First-principles data

Formula & Space group & Case & Functional & Computed energy band gap [eV] \\
\hline
Mn2Fe3Co2 & Cm & - & HSE06 & 0.00 \\
Ga3BP4 & I-42m & at 6 GPa & PBEsol+D3(BJ) & 1.05 \\
Nb$_{7}$Mn & No. 139 & - & HSE06 & 0.00 \\
AgC6F5 & Cmcm & - & rev-vdW-DF2 & 2.82 \\
Sn2SeSO10 & C2 & at 6 GPa & HSE06 & 4.60 \\
C$_{2}$H$_{12}$Ga$_{2}$N$_{2}$ & No. 14 & at 8 GPa & HSE06+D3(BJ) & 5.43 \\
Fe$_{2}$CdSi & No. 123 & - & PBEsol & 0.00 \\
GaBr$_{2}$ & No. 12 & at 6 GPa & HSE06 & 3.48 \\
KScBi2O6 & R3 & R3 order with 25% unlike pairs & sX-LDA & 3.02 \\
TiSn3S6Se2 & C2 & - & r2SCAN & 0.34 \\
Rb$_{2}$ZrBr$_{6}$ & No. 225 & - & rVV10+U & 2.49 \\
Mg2LaAs2 & P-3m1 & +4.5% biaxial strain in the (0001) plane, other dimensions held & revTPSS & 0.00 \\